DFT results

* iron in I4/mmm, No. 139: PBE cell parameter a 2.417 Å, lattice parameter c 3.684 Å, volumetric mass density 8.614 g/cm^3, nearest-neighbor distance averaged over all atoms 2.417 Å; vs observed: Fe (cubic): density = 7.9 g/cm³
* Cr2Fe6P3 in Pmmn: PBE cell parameter a 3.533 Å, b 12.52 Å, lattice parameter c 5.584 Å